| Crystal | Space group | Functional | V/N [Å^3/atom] |
|---|---|---|---|
| TaPt$_2$Cu | I4/mmm | HSE06 hybrid DFT | 14.7 |